Calculated properties

BiSbTe3 (space group Cm) by PBE+D3(BJ) -> V/N 31.8 A^3/atom
AlBN2 (space group Cm) by DFT (r2SCAN) -> shortest interatomic distance 1.486 angstrom